DFT results

r2SCAN meta-GGA predicts that K3PtO4 (P4/mmm, #123) has a mass of O2 liberated in step 1 per unit mass of starting material of 2.1 %.
r2SCAN meta-GGA predicts that K8Bi3Pa5O24 (P4/m) has a mass of O2 liberated in step 1 per unit mass of starting material of 1.9 %.
r2SCAN+U predicts that Ba2NiNbO6 (P6_3/mmc, #194) has a mass of O2 liberated in step 1 per unit mass of starting material of 1.5 %.
r2SCAN+U predicts that Tl2Ti2O7 (Fd-3m, #227) has a mass of O2 liberated in step 1 per unit mass of starting material of 1.4 %.
r2SCAN meta-GGA gives CrPaO5 (Pbcm) a mass of O2 liberated in step 1 per unit mass of starting material of 1.5 %.
r2SCAN+U gives Sr6MgFe2WO14 (P4/n, #85) a mass of O2 liberated in step 1 per unit mass of starting material of 1.5 %.
r2SCAN meta-GGA predicts that K3IrO5 (Immm, #71) has a mass of O2 liberated in step 1 per unit mass of starting material of 4.1 %.
r2SCAN+U predicts that Sr2ZnNiO5 (P-62m, #189) has a mass of O2 liberated in step 1 per unit mass of starting material of 1.4 %.
r2SCAN meta-GGA predicts that Ba2LaCu2TaO9 (P4/mmm, #123) has a mass of O2 liberated in step 1 per unit mass of starting material of 1.8 %.
r2SCAN+U gives LuBi11W4Te4O42 (P1, #1) a mass of O2 liberated in step 1 per unit mass of starting material of 0.6 %.
r2SCAN meta-GGA gives NdCu3Ni4O12 (Immm, #71) a mass of O2 liberated in step 1 per unit mass of starting material of 2.5 %.